We ran r²SCAN on ordered SnSe1.5S0.5 in R-3m, #166 and found that its cell length a is 7.591 Å, its lattice parameter c is 19.00 Å, its density ρ is 5.321 g/cm3 and its average nearest-neighbor distance ⟨dNN⟩ is 2.667 Å.
When ordered Ta0.5Nb0.5Se4 in P422, #89 ((001) plane strained biaxially by +1.6%) is calculated with PBE, the cell length a is 6.088 Å, the lattice parameter c is 6.457 Å, the density ρ is 6.284 g/cm3, the average nearest-neighbor distance ⟨dNN⟩ is 2.628 Å, the shortest Se–neighbor distance in the first coordination shell is 2.611 Å and the d_max from Se to its first coordination shell is 2.700 Å.
We ran PBEsol on TaN in P-62m (+3% biaxial strain in the (0001) plane) and found that its cell length a is 5.339 Å, its lattice parameter c is 2.860 Å, its density ρ is 13.76 g/cm3, its average nearest-neighbor distance ⟨dNN⟩ is 2.115 Å, its shortest N–neighbor distance in the first coordination shell is 2.080 Å and its d_max from N to its first coordination shell is 2.183 Å. Measurements on unstrained TaN (hexagonal, P-62m) find a density of 14.1 g/cm³ (directly measured, not X-ray density). Measurements on unstrained TaN (ε, hexagonal, P-62m) find a = 5.191, c = 2.906 Å.
We ran PBE on Co2PtPd in Cmmm, #65 (opposite spins on successive (100) layers) and found that its cell length a is 5.386 Å, its unit-cell parameter b is 7.335 Å, its lattice parameter c is 2.706 Å, its density ρ is 13.03 g/cm3 and its average nearest-neighbor distance ⟨dNN⟩ is 2.647 Å.